orthorhombic Ni$_{4}$PtGa [Imma] by DFT-r2SCAN → unsigned on-site spin magnetic moment (Pt, w/ SOC) 0.32 μ_B, total spin magnetic moment with spin-orbit coupling 2.22 μB per formula unit
tetragonal HfTaMn$_{2}$Ir$_{2}$Al$_{2}$ [P-4m2] by DFT-r2SCAN → unsigned on-site spin magnetic moment (Mn, w/ SOC) 3.46 μ_B
orthorhombic MnPa$_{2}$S$_{6}$ [Pnnm] by r2SCAN+rVV10 → unsigned on-site spin magnetic moment (Mn, w/ SOC) 4.22 μ_B
cubic CmRe$_{2}$O$_{8}$ [Fm-3m] by DFT-r2SCAN → magnitude of the Cm spin magnetic moment with spin-orbit coupling 6.29 μ_B, total spin magnetic moment with spin-orbit coupling 6.38 μB per formula unit